Calculated properties

orthorhombic PuCoBaSe<sub>3</sub> (Cmcm, orthorhombic) / r2SCAN+rVV10 / computed band gap with spin-orbit coupling: 0.00 eV
hexagonal CuBaP (P6<sub>3</sub>/mmc, hexagonal) / r²SCAN / sunlight absorbed by an opaque piece: 65 % / daylight through a 10 nm film: 35 % / width of hyperbolic range: 0.08 eV / mean interband ε2 from 800 to 2500 nm: 1.4
rhombohedral Ir<sub>2</sub>RhY<sub>4</sub> (R-3m, rhombohedral) / r²SCAN / resistivity times mean free path along worst axis: 19.5 ×10⁻¹⁶ Ω m²
Nb14WPt (Cmmm) / r²SCAN / interband ε2 (3 eV): 19 / interband ε2 (5 eV): 18